crystal & case & theory & remark & average bond length for the stretching mode [Å] & Cartesian harmonic force constant k coupling the two atoms along their bond [eV/Å²] \\
\hline
a-InGaZnO$_4$ (6.9 OH/nm²) & band of the symmetric Mo-O stretch of O bonded to Mo (one mode per cell) at the reacting site before the step O-H* + O-MoO2Cl* → (O)2MoO2* + HCl (earlier: MoO2Cl2 binds at O-H and loses Cl as HCl), supercell cross-section 1.2 nm² & r²SCAN+rVV10 & one small patch, and a learned potential made the glass & 1.700 & 45.0 \\